Computed values

Formula  Symmetry  System  Method  Work function φ [eV]
trigonal TiNbAlC  #164  (10-10) face, 10.6 Å film  PBE  3.8